formula & symmetry & case & theory & remark & surface energy per unit area [J/m2] \\
\hline
tetragonal W₂Ta₃(107) surface & #139 & - & r²SCAN+rVV10 & - & 3.37 \\
trigonal Zr₆ON₂(0001) surface & #162 & - & r²SCAN & - & 1.94 \\
monoclinic Zn₃LiKO₄(201̄) surface & #8 & - & r²SCAN & may be polar & 0.72 \\
monoclinic Al₂Mo₃Si₄(201̄) surface & #5 & - & r²SCAN & - & 2.18 \\
orthorhombic AlSc₃Si₂(103) surface & #63 & - & r²SCAN & - & 1.37 \\
Ni3Sb & Pmmn & (001) surface, no spin & r²SCAN & - & 1.13 \\
Cu2ZnSiSe3S & Cm & (001) surface & r²SCAN+rVV10 & - & 0.56 \\
tetragonal Ag₂BaTlTe₄(107) surface & #107 & - & r²SCAN+rVV10 & - & 0.46 \\